| Crystal | Symmetry | Theory | Formation energy [eV/atom] |
|---|---|---|---|
| Ta27Os18C26 | P3 | DFT (r2SCAN) | -0.48 |
| Cu5AgP2 | P31m | r²SCAN+rVV10 | 0.01 |